Relaxed structures from a DFT study of an ordered alloy with Pt on 1 of 16 Ru sites in Ru (P63/mmc); neutral Ru15Pt cell of symmetry P-6m2, in tension along [0001]

They can include metastable forms, forms that only their symmetry keeps from distorting, and reference structures, such as a clean host or a free molecule. Many lattices were held, and may come from another functional.

The crystal with its guest (Ru15Pt), relaxed in r2SCAN with the lattice free:
{"group": "P-6m2", "cell": {"a": 5.417, "c": 8.553}, "sites": [["Pt", "1a", 0, 0, 0], ["Ru", "1b", 0, 0, 0.5], ["Ru", "2i", "2/3", "1/3", 0.2509], ["Ru", "3j", 0.001, 0.5005, 0], ["Ru", "3k", 0.5002, 0.0003, 0.5], ["Ru", "6n", 0.1675, 0.335, 0.2538]]}

The crystal with its guest (Ru15Pt), relaxed in r2SCAN with its tensile strain held at 1% and its other strains free:
{"group": "P-6m2", "cell": {"a": 5.405, "c": 8.638}, "sites": [["Pt", "1a", 0, 0, 0], ["Ru", "1b", 0, 0, 0.5], ["Ru", "2i", "2/3", "1/3", 0.251], ["Ru", "3j", 0.001, 0.5005, 0], ["Ru", "3k", 0.5002, 0.0004, 0.5], ["Ru", "6n", 0.1675, 0.335, 0.2541]]}

The crystal with its guest (Ru15Pt), relaxed in r2SCAN with its tensile strain held at 2.5% and its other strains free:
{"group": "P-6m2", "cell": {"a": 5.389, "c": 8.767}, "sites": [["Pt", "1a", 0, 0, 0], ["Ru", "1b", 0, 0, 0.5], ["Ru", "2i", "2/3", "1/3", 0.2513], ["Ru", "3j", 0.0009, 0.5005, 0], ["Ru", "3k", 0.5003, 0.0006, 0.5], ["Ru", "6n", 0.1674, 0.3348, 0.2546]]}

The crystal with its guest (Ru15Pt), relaxed in r2SCAN with its tensile strain held at 5% and its other strains free:
{"group": "P-6m2", "cell": {"a": 5.366, "c": 8.98}, "sites": [["Pt", "1a", 0, 0, 0], ["Ru", "1b", 0, 0, 0.5], ["Ru", "2i", "2/3", "1/3", 0.2517], ["Ru", "3j", 0.001, 0.5005, 0], ["Ru", "3k", 0.5004, 0.0008, 0.5], ["Ru", "6n", 0.1673, 0.3346, 0.2556]]}

The crystal with its guest (Ru15Pt), relaxed in r2SCAN with its tensile strain held at 7.5% and its other strains free:
{"group": "P-6m2", "cell": {"a": 5.344, "c": 9.194}, "sites": [["Pt", "1a", 0, 0, 0], ["Ru", "1b", 0, 0, 0.5], ["Ru", "2i", "2/3", "1/3", 0.2517], ["Ru", "3j", 0.0012, 0.5006, 0], ["Ru", "3k", 0.5005, 0.001, 0.5], ["Ru", "6n", 0.1672, 0.3345, 0.257]]}

The crystal with its guest (Ru15Pt), relaxed in r2SCAN with its tensile strain held at 8.75% and its other strains free:
{"group": "P-6m2", "cell": {"a": 5.333, "c": 9.301}, "sites": [["Pt", "1a", 0, 0, 0], ["Ru", "1b", 0, 0, 0.5], ["Ru", "2i", "2/3", "1/3", 0.2474], ["Ru", "3j", 0.002, 0.501, 0], ["Ru", "3k", 0.5009, 0.0017, 0.5], ["Ru", "6n", 0.1671, 0.3342, 0.2591]]}

The crystal with its guest (Ru15Pt), relaxed in r2SCAN with its tensile strain held at 12.5% and its other strains free:
{"group": "P-6m2", "cell": {"a": 5.293, "c": 9.622}, "sites": [["Pt", "1a", 0, 0, 0], ["Ru", "1b", 0, 0, 0.5], ["Ru", "2i", "2/3", "1/3", 0.2265], ["Ru", "3j", 0.0052, 0.5026, 0], ["Ru", "3k", 0.5025, 0.005, 0.5], ["Ru", "6n", 0.1661, 0.3323, 0.268]]}

The crystal with its guest (Ru15Pt), relaxed in r2SCAN with its tensile strain held at 15% and its other strains free:
{"group": "P-6m2", "cell": {"a": 5.27, "c": 9.836}, "sites": [["Pt", "1a", 0, 0, 0], ["Ru", "1b", 0, 0, 0.5], ["Ru", "2i", "2/3", "1/3", 0.2221], ["Ru", "3j", 0.0049, 0.5024, 0], ["Ru", "3k", 0.5032, 0.0065, 0.5], ["Ru", "6n", 0.1652, 0.3304, 0.2725]]}

The crystal with its guest (Ru15Pt), relaxed in r2SCAN with its tensile strain held at 10% and its other strains free:
{"group": "P-6m2", "cell": {"a": 5.32, "c": 9.408}, "sites": [["Pt", "1a", 0, 0, 0], ["Ru", "1b", 0, 0, 0.5], ["Ru", "2i", "2/3", "1/3", 0.2388], ["Ru", "3j", 0.0034, 0.5017, 0], ["Ru", "3k", 0.5015, 0.003, 0.5], ["Ru", "6n", 0.1668, 0.3336, 0.2622]]}

The crystal with its guest (Ru15Pt), relaxed in PBEsol with the lattice free:
{"group": "P-6m2", "cell": {"a": 5.393, "c": 8.524}, "sites": [["Pt", "1e", "2/3", "1/3", 0], ["Ru", "1f", "2/3", "1/3", 0.5], ["Ru", "2h", "1/3", "2/3", 0.2508], ["Ru", "3j", 0.1662, 0.3324, 0], ["Ru", "3k", 0.1668, 0.3337, 0.5], ["Ru", "6n", 0.3316, 0.1658, 0.2535]]}

The crystal with its guest (Ru15Pt), relaxed in PBEsol with its tensile strain held at 1% and its other strains free:
{"group": "P-6m2", "cell": {"a": 5.381, "c": 8.609}, "sites": [["Pt", "1a", 0, 0, 0], ["Ru", "1b", 0, 0, 0.5], ["Ru", "2i", "2/3", "1/3", 0.251], ["Ru", "3j", 0.0008, 0.5004, 0], ["Ru", "3k", 0.5002, 0.0004, 0.5], ["Ru", "6n", 0.1675, 0.335, 0.2538]]}

The crystal with its guest (Ru15Pt), relaxed in PBEsol with its tensile strain held at 2.5% and its other strains free:
{"group": "P-6m2", "cell": {"a": 5.364, "c": 8.737}, "sites": [["Pt", "1a", 0, 0, 0], ["Ru", "1b", 0, 0, 0.5], ["Ru", "2i", "2/3", "1/3", 0.2512], ["Ru", "3j", 0.0007, 0.5004, 0], ["Ru", "3k", 0.5003, 0.0005, 0.5], ["Ru", "6n", 0.1674, 0.3348, 0.2542]]}

The crystal with its guest (Ru15Pt), relaxed in PBEsol with its tensile strain held at 5% and its other strains free:
{"group": "P-6m2", "cell": {"a": 5.342, "c": 8.95}, "sites": [["Pt", "1e", "2/3", "1/3", 0], ["Ru", "1f", "2/3", "1/3", 0.5], ["Ru", "2h", "1/3", "2/3", 0.2515], ["Ru", "3j", 0.1662, 0.3324, 0], ["Ru", "3k", 0.1671, 0.3341, 0.5], ["Ru", "6n", 0.332, 0.166, 0.255]]}

The crystal with its guest (Ru15Pt), relaxed in PBEsol with its tensile strain held at 7.5% and its other strains free:
{"group": "P-6m2", "cell": {"a": 5.32, "c": 9.163}, "sites": [["Pt", "1e", "2/3", "1/3", 0], ["Ru", "1f", "2/3", "1/3", 0.5], ["Ru", "2h", "1/3", "2/3", 0.2515], ["Ru", "3j", 0.1661, 0.3323, 0], ["Ru", "3k", 0.1671, 0.3343, 0.5], ["Ru", "6n", 0.3321, 0.166, 0.2563]]}

The crystal with its guest (Ru15Pt), relaxed in PBEsol with its tensile strain held at 10% and its other strains free:
{"group": "P-6m2", "cell": {"a": 5.296, "c": 9.376}, "sites": [["Pt", "1a", 0, 0, 0], ["Ru", "1b", 0, 0, 0.5], ["Ru", "2i", "2/3", "1/3", 0.2423], ["Ru", "3j", 0.0023, 0.5011, 0], ["Ru", "3k", 0.501, 0.0021, 0.5], ["Ru", "6n", 0.1671, 0.3341, 0.2613]]}

The crystal with its guest (Ru15Pt), relaxed in PBEsol with its tensile strain held at 8.75% and its other strains free:
{"group": "P-6m2", "cell": {"a": 5.309, "c": 9.27}, "sites": [["Pt", "1a", 0, 0, 0], ["Ru", "1b", 0, 0, 0.5], ["Ru", "2i", "2/3", "1/3", 0.2481], ["Ru", "3j", 0.0015, 0.5008, 0], ["Ru", "3k", 0.5007, 0.0013, 0.5], ["Ru", "6n", 0.1672, 0.3344, 0.2581]]}

The crystal with its guest (Ru15Pt), relaxed in PBEsol with its tensile strain held at 9.38% and its other strains free:
{"group": "P-6m2", "cell": {"a": 5.303, "c": 9.324}, "sites": [["Pt", "1a", 0, 0, 0], ["Ru", "1b", 0, 0, 0.5], ["Ru", "2i", "2/3", "1/3", 0.2456], ["Ru", "3j", 0.0019, 0.501, 0], ["Ru", "3k", 0.5008, 0.0017, 0.5], ["Ru", "6n", 0.1671, 0.3343, 0.2593]]}

The crystal with its guest (Ru15Pt), relaxed in PBEsol with its tensile strain held at 15% and its other strains free:
{"group": "P-6m2", "cell": {"a": 5.247, "c": 9.803}, "sites": [["Pt", "1a", 0, 0, 0], ["Ru", "1b", 0, 0, 0.5], ["Ru", "2i", "2/3", "1/3", 0.2232], ["Ru", "3j", 0.0045, 0.5023, 0], ["Ru", "3k", 0.5021, 0.0041, 0.5], ["Ru", "6n", 0.1659, 0.3318, 0.2703]]}

The crystal with its guest (Ru15Pt), relaxed in PBEsol with its tensile strain held at 17.5% and its other strains free:
{"group": "P-6m2", "cell": {"a": 5.223, "c": 10.016}, "sites": [["Pt", "1a", 0, 0, 0], ["Ru", "1b", 0, 0, 0.5], ["Ru", "2i", "2/3", "1/3", 0.219], ["Ru", "3j", 0.0048, 0.5024, 0], ["Ru", "3k", 0.5026, 0.0052, 0.5], ["Ru", "6n", 0.1654, 0.3309, 0.2745]]}

The crystal with its guest (Ru15Pt), relaxed in PBEsol with its tensile strain held at 12.5% and its other strains free:
{"group": "P-6m2", "cell": {"a": 5.271, "c": 9.59}, "sites": [["Pt", "1a", 0, 0, 0], ["Ru", "1b", 0, 0, 0.5], ["Ru", "2i", "2/3", "1/3", 0.2296], ["Ru", "3j", 0.0036, 0.5018, 0], ["Ru", "3k", 0.5017, 0.0034, 0.5], ["Ru", "6n", 0.1663, 0.3327, 0.2658]]}

The crystal with its guest (Ru15Pt), relaxed in RPBE with the lattice free:
{"group": "P-6m2", "cell": {"a": 5.48, "c": 8.655}, "sites": [["Pt", "1a", 0, 0, 0], ["Ru", "1b", 0, 0, 0.5], ["Ru", "2i", "2/3", "1/3", 0.251], ["Ru", "3j", 0.001, 0.5005, 0], ["Ru", "3k", 0.5002, 0.0004, 0.5], ["Ru", "6n", 0.1676, 0.3351, 0.2538]]}

The crystal with its guest (Ru15Pt), relaxed in RPBE with its tensile strain held at 1% and its other strains free:
{"group": "P-6m2", "cell": {"a": 5.468, "c": 8.742}, "sites": [["Pt", "1a", 0, 0, 0], ["Ru", "1b", 0, 0, 0.5], ["Ru", "2i", "2/3", "1/3", 0.2511], ["Ru", "3j", 0.0009, 0.5005, 0], ["Ru", "3k", 0.5002, 0.0005, 0.5], ["Ru", "6n", 0.1675, 0.3351, 0.2541]]}

The crystal with its guest (Ru15Pt), relaxed in RPBE with its tensile strain held at 2.5% and its other strains free:
{"group": "P-6m2", "cell": {"a": 5.451, "c": 8.872}, "sites": [["Pt", "1a", 0, 0, 0], ["Ru", "1b", 0, 0, 0.5], ["Ru", "2i", "2/3", "1/3", 0.2513], ["Ru", "3j", 0.0009, 0.5004, 0], ["Ru", "3k", 0.5003, 0.0006, 0.5], ["Ru", "6n", 0.1675, 0.335, 0.2545]]}

The crystal with its guest (Ru15Pt), relaxed in RPBE with its tensile strain held at 5% and its other strains free:
{"group": "P-6m2", "cell": {"a": 5.429, "c": 9.088}, "sites": [["Pt", "1e", "2/3", "1/3", 0], ["Ru", "1f", "2/3", "1/3", 0.5], ["Ru", "2h", "1/3", "2/3", 0.2518], ["Ru", "3j", 0.1662, 0.3324, 0], ["Ru", "3k", 0.1671, 0.3342, 0.5], ["Ru", "6n", 0.3319, 0.166, 0.2555]]}

The crystal with its guest (Ru15Pt), relaxed in RPBE with its tensile strain held at 7.5% and its other strains free:
{"group": "P-6m2", "cell": {"a": 5.408, "c": 9.304}, "sites": [["Pt", "1a", 0, 0, 0], ["Ru", "1b", 0, 0, 0.5], ["Ru", "2i", "2/3", "1/3", 0.2519], ["Ru", "3j", 0.0012, 0.5006, 0], ["Ru", "3k", 0.5005, 0.0011, 0.5], ["Ru", "6n", 0.1673, 0.3346, 0.257]]}

The crystal with its guest (Ru15Pt), relaxed in RPBE with its tensile strain held at 10% and its other strains free:
{"group": "P-6m2", "cell": {"a": 5.385, "c": 9.521}, "sites": [["Pt", "1e", "2/3", "1/3", 0], ["Ru", "1f", "2/3", "1/3", 0.5], ["Ru", "2h", "1/3", "2/3", 0.2411], ["Ru", "3j", 0.1653, 0.3305, 0], ["Ru", "3k", 0.168, 0.3361, 0.5], ["Ru", "6n", 0.3326, 0.1663, 0.2627]]}

The crystal with its guest (Ru15Pt), relaxed in RPBE with its tensile strain held at 8.75% and its other strains free:
{"group": "P-6m2", "cell": {"a": 5.397, "c": 9.413}, "sites": [["Pt", "1e", "2/3", "1/3", 0], ["Ru", "1f", "2/3", "1/3", 0.5], ["Ru", "2h", "1/3", "2/3", 0.2475], ["Ru", "3j", 0.1657, 0.3315, 0], ["Ru", "3k", 0.1675, 0.335, 0.5], ["Ru", "6n", 0.3323, 0.1662, 0.2593]]}

The crystal with its guest (Ru15Pt), relaxed in RPBE with its tensile strain held at 15% and its other strains free:
{"group": "P-6m2", "cell": {"a": 5.334, "c": 9.953}, "sites": [["Pt", "1a", 0, 0, 0], ["Ru", "1b", 0, 0, 0.5], ["Ru", "2i", "2/3", "1/3", 0.223], ["Ru", "3j", 0.0049, 0.5024, 0], ["Ru", "3k", 0.5026, 0.0053, 0.5], ["Ru", "6n", 0.1656, 0.3311, 0.2721]]}

The crystal with its guest (Ru15Pt), relaxed in RPBE with its tensile strain held at 12.5% and its other strains free:
{"group": "P-6m2", "cell": {"a": 5.359, "c": 9.737}, "sites": [["Pt", "1e", "2/3", "1/3", 0], ["Ru", "1f", "2/3", "1/3", 0.5], ["Ru", "2h", "1/3", "2/3", 0.2285], ["Ru", "3j", 0.1646, 0.3291, 0], ["Ru", "3k", 0.1689, 0.3377, 0.5], ["Ru", "6n", 0.3345, 0.1672, 0.2675]]}

The crystal with its guest (Ru15Pt), relaxed in RPBE with its tensile strain held at 17.5% and its other strains free:
{"group": "P-6m2", "cell": {"a": 5.312, "c": 10.17}, "sites": [["Pt", "1e", "2/3", "1/3", 0], ["Ru", "1f", "2/3", "1/3", 0.5], ["Ru", "2h", "1/3", "2/3", 0.2187], ["Ru", "3j", 0.1641, 0.3281, 0], ["Ru", "3k", 0.1702, 0.3403, 0.5], ["Ru", "6n", 0.3365, 0.1682, 0.2765]]}

The crystal with its guest (Ru15Pt), relaxed in RPBE with its tensile strain held at 11.11% and its other strains free:
{"group": "P-6m2", "cell": {"a": 5.373, "c": 9.617}, "sites": [["Pt", "1a", 0, 0, 0], ["Ru", "1b", 0, 0, 0.5], ["Ru", "2i", "2/3", "1/3", 0.2343], ["Ru", "3j", 0.0037, 0.5018, 0], ["Ru", "3k", 0.5018, 0.0036, 0.5], ["Ru", "6n", 0.1666, 0.3331, 0.2646]]}
